Formula & Space group & Case & measured & Theory & Result \\
\hline
ZnGeTe2 & P3m1 & - & - & r²SCAN+rVV10 & mass per unit volume 5.82 g/cc; energy above the lowest-energy combination of other phases 65 meV per atom; cohesive energy 2.92 eV per atom \\
sodium scandium chromium oxide (NaScCr2O8) & I-4m2 & - & - & r2SCAN & mass per unit volume 3.44 g/cc; energy above the lowest-energy combination of other phases -30 meV per atom; cohesive energy 5.20 eV per atom \\
NbCl5 & C2/m & - & NbCl5 (monoclinic, C2/m): density = 2.75 g/cm³ & r²SCAN+rVV10 & mass per unit volume 2.85 g/cc; energy above the lowest-energy combination of other phases -192 meV per atom; cohesive energy 3.80 eV per atom \\
intermetallic TmNi2In & P63/mmc & spin polarisation off & - & r2SCAN & mass per unit volume 9.83 g/cc; density of states at the Fermi energy 0.713 per eV per atom \\
intermetallic Ag7Sn & P-6m2 & - & - & r2SCAN & mass per unit volume 10.08 g/cc; energy above the lowest-energy combination of other phases 10 meV per atom; cohesive energy 2.91 eV per atom; density of states at the Fermi energy 0.25 per eV per atom \\
InOOH-type scandium oxide hydroxide & - & - & ScO(OH) (orthorhombic, Cmcm): density = 3020 kg/m³ & r2SCAN & mass per unit volume 3.41 g/cc; energy above the lowest-energy combination of other phases 12 meV per atom; cohesive energy 5.82 eV per atom \\
calcium yttrium zinc germanide (CaY2Zn4Ge2) & P-3m1 & - & - & r2SCAN & mass per unit volume 5.57 g/cc; energy above the lowest-energy combination of other phases 46 meV per atom; cohesive energy 3.25 eV per atom; density of states at the Fermi energy 0.60 per eV per atom \\
sodium vanadium selenide (Na3VSe4) & I-43m & - & - & r2SCAN & mass per unit volume 3.66 g/cc; cohesive energy 3.33 eV per atom \\
AuBr (aurous bromide) & Cmme & - & AuBr (phase not stated): density = 7.9 g/cm³ & vdW-DF-cx & mass per unit volume 8.37 g/cc; energy above the lowest-energy combination of other phases 44 meV per atom \\
lithium chloride (LiCl3) & C2/m & - & - & r²SCAN+rVV10 & mass per unit volume 2.19 g/cc; cohesive energy 2.49 eV per atom \\
K2NaBP2 & Ibam & - & - & vdW-DF3-opt2 & mass per unit volume 2.13 g/cc; energy above the lowest-energy combination of other phases 169 meV per atom \\
GdIr2Si2 & P4/nmm & - & - & r2SCAN & mass per unit volume 11.87 g/cc; energy above the lowest-energy combination of other phases 33 meV per atom; cohesive energy 6.64 eV per atom; density of states at the Fermi energy 0.41 per eV per atom \\
intermetallic Pd5Hg2Pb & P4/mmm & - & - & r2SCAN & mass per unit volume 13.77 g/cc; energy above the lowest-energy combination of other phases 15 meV per atom; cohesive energy 3.29 eV per atom; density of states at the Fermi energy 0.20 per eV per atom \\
YSeF (yttrium selenide fluoride) & Cmcm & - & - & r²SCAN+D4 & mass per unit volume 4.99 g/cc; energy above the lowest-energy combination of other phases 96 meV per atom \\
LiSn & Pm-3m & - & - & r2SCAN & mass per unit volume 5.20 g/cc; energy above the lowest-energy combination of other phases 27 meV per atom; cohesive energy 2.72 eV per atom; density of states at the Fermi energy 0.30 per eV per atom \\
chalcopyrite magnesium silicon diphosphide & - & - & density = 2.3 g/cm³ (chalcopyrite, 298 K, X-ray) & r2SCAN & mass per unit volume 2.28 g/cc; energy above the lowest-energy combination of other phases -77 meV per atom; cohesive energy 3.81 eV per atom \\
RbZnP & P4/nmm & - & - & r²SCAN+rVV10 & mass per unit volume 4.26 g/cc; energy above the lowest-energy combination of other phases 46 meV per atom; cohesive energy 2.52 eV per atom \\
Na2GeSe3 & P21/c & - & Na2GeSe3 (monoclinic, second modification): density = 3.72 g/cm³ (X-ray density) & r²SCAN+rVV10 & mass per unit volume 3.80 g/cc; energy above the lowest-energy combination of other phases -7 meV per atom; cohesive energy 3.29 eV per atom \\
barium bismuth antimonide (BaBi2Sb) & P4/mmm & - & - & r2SCAN & mass per unit volume 8.49 g/cc; energy above the lowest-energy combination of other phases 131 meV per atom; cohesive energy 2.79 eV per atom; density of states at the Fermi energy 0.51 per eV per atom \\
ZrOs2 & Fd-3m & - & - & r2SCAN & mass per unit volume 15.57 g/cc; energy above the lowest-energy combination of other phases 58 meV per atom; cohesive energy 7.68 eV per atom; density of states at the Fermi energy 0.91 per eV per atom \\
yttrium copper germanide (YCuGe) & P63/mmc & - & - & r2SCAN & mass per unit volume 6.52 g/cc; energy above the lowest-energy combination of other phases -60 meV per atom; cohesive energy 4.73 eV per atom; density of states at the Fermi energy 0.31 per eV per atom \\
potassium phosphide (KP8) & P1 & - & - & r²SCAN+rVV10 & mass per unit volume 2.03 g/cc; energy above the lowest-energy combination of other phases 31 meV per atom; cohesive energy 3.43 eV per atom \\
Ba4N2ClF & R-3m & - & - & r²SCAN+rVV10 & mass per unit volume 5.29 g/cc; energy above the lowest-energy combination of other phases 1 meV per atom; cohesive energy 4.43 eV per atom \\
Tl2PtTiS4 & I4/mcm & - & - & PBE & mass per unit volume 6.53 g/cc; energy above the lowest-energy combination of other phases 44 meV per atom; cohesive energy 4.11 eV per atom \\